According to DFT (PBEsol), the (100) face of CaRhGa3 (space group I4mm, tetragonal) (slab thickness = 8.4 Å) has an electron work function of 3.56 eV.
At the BEEF-vdW level, the (10-10) face of Mg4Rh2PtAu (space group R-3m, rhombohedral) (slab thickness = 3.8 Å) (remark: doubtful) shows an electronic density of states near the Fermi level (within about 0.2 eV) of 0.494 states/eV per atom.
According to DFT (r2SCAN), the point defect v_Au (q = 0) (site 1 of 3) in Au3Cu5Sn8 (space group P3m1, trigonal) (calculated in a cell of 48 atoms) has a mean outward NN displacement Δr around the defect of -0.123 Å and a largest displacement of a host atom of 0.150 Å.
According to DFT (r2SCAN), the (100) face of Co2ZrGe2 (space group I4/mmm, tetragonal) (slab thickness = 7.5 Å) has a γ_surf of 2.29 J m-2.
According to PET-OMAD-S (machine-learned potential), the point defect W_Ti in Ti2ZnN MAX phase (1-in-16 replacement) has a substitutional energy of 2.04 eV.
At the SOGGA level, MnRh2Al (space group Fm-3m) shows a net magnetization of 1.02 μ_B/atom.
At the r2SCAN+rVV10 level, the point defect Pd_As (6-fold site) in As2Se3 (space group C2/m, monoclinic) (1-in-12 replacement) shows a computed electronic gap between occupied and empty levels of 0.119 eV.
According to MACE-MPA-0 (machine-learned potential), Ag5Au3O8 (space group P-1, triclinic) has an isotropic aggregate V_S of 1.478 km s⁻¹ and a Debye temperature derived from elastic moduli of 196.8 K.